[r2SCAN, for one domain at 0 K] LiY3SiSe6S (P63): magnitude of the longitudinal piezoelectric coefficient d33 along c = 117.4 pC/N
[r2SCAN, for one domain at 0 K] ZrO2 (Pca21): magnitude of the longitudinal piezoelectric coefficient d33 along c = 1.9 pC/N
[r2SCAN+rVV10, for one domain at 0 K] Ba4OI6 (P63mc): magnitude of the longitudinal piezoelectric coefficient d33 along c = 7.0 pC/N
[a symmetry test for piezoelectricity] Sr2H3I (P-3m1): magnitude of the longitudinal piezoelectric coefficient d33 along c = 0.0 pC/N, largest squared coupling factor of the longitudinal thickness mode = 0.0 %, highest longitudinal piezoelectric charge constant = 0.0 pC/N, maximum longitudinal piezoelectric constant e33 = 0.00 C/m², largest transverse piezoelectric stress coefficient e31,f of a film clamped in plane = 0.00 C/m², g33,max = 0 mV m/N
[r2SCAN, for one domain at 0 K] Zn2GeO4 (I-42m): magnitude of the longitudinal piezoelectric coefficient d33 along c = 0.0 pC/N
[PBEsol, for one domain at 0 K] CsV3O6(SeO3)(TeO3) (P63): magnitude of the longitudinal piezoelectric coefficient d33 along c = 7.7 pC/N
[r2SCAN, for one domain at 0 K] langasite-type Ca3Ga3TaSi2O14: magnitude of the longitudinal piezoelectric coefficient d33 along c = 0.0 pC/N
[r2SCAN, for one domain at 0 K] Li3H2F (Cmc21): magnitude of the longitudinal piezoelectric coefficient d33 along c = 101.2 pC/N
[r2SCAN, for one domain at 0 K] K2O2 (P-62m): magnitude of the longitudinal piezoelectric coefficient d33 along c = 0.0 pC/N
[r2SCAN, for one domain at 0 K] BaW2TeO9 (P21): magnitude of the longitudinal piezoelectric coefficient d33 along c = 0.0 pC/N
[r2SCAN, for one domain at 0 K] CsLi4BrCl4 (Amm2): magnitude of the longitudinal piezoelectric coefficient d33 along c = 21.4 pC/N
[r2SCAN, for one domain at 0 K] MgScAl3SiN6 (P21): magnitude of the longitudinal piezoelectric coefficient d33 along c = 0.0 pC/N
[r2SCAN, for one domain at 0 K] Na3VO4 (Pmn21): magnitude of the longitudinal piezoelectric coefficient d33 along c = 22.1 pC/N
[r2SCAN, for one domain at 0 K] MgH2 (R3): magnitude of the longitudinal piezoelectric coefficient d33 along c = 0.4 pC/N
[r2SCAN+rVV10, for one domain at 0 K] K2BaBr4 (I-42d): magnitude of the longitudinal piezoelectric coefficient d33 along c = 0.0 pC/N
[r2SCAN, for one domain at 0 K] MgS (P63mc): magnitude of the longitudinal piezoelectric coefficient d33 along c = 8.1 pC/N